DFT results

| Crystal | Symmetry | System | Theory | Remark | Result |
|---|---|---|---|---|---|
| Al3In3P4As2 | P3m1, #156 | - | DFT-r2SCAN | - | calculated minimum direct band gap 1.363 eV |
| TlCdRhCl6 | P312, #149 | biaxially strained by +0.5% in the (10-10) plane | HISS+SOC | - | average volume per atom 28.9 Å3/atom |
| AgGa2AsTe2 | I-4m2, #119 | - | DFT-PBEsol | - | B_0 54 GPa |
| MnFe2Sn | Fm-3m, #225 | - | SevenNet-l3i5 (machine-learned potential) | not the ground state | heat of formation 0.07 eV/atom |